Calculated properties

Within r2SCAN+rVV10, the band of the Si-O stretch of OH bonded to Hf and Si (one mode per cell) at the reacting site before the step O-HfCl3* + H2O2 → O-HfCl2(OOH)* + HCl (earlier: HfCl4 binds at O-H and loses Cl as HCl) on α-cristobalite SiO2(101) with 4.9 single silanols per nm² (1.6 nm² cell) is found to have an average bond length for the stretching mode of 1.675 angstrom and a bond-projected interatomic force constant in Cartesian coordinates of 18.7 eV/Å².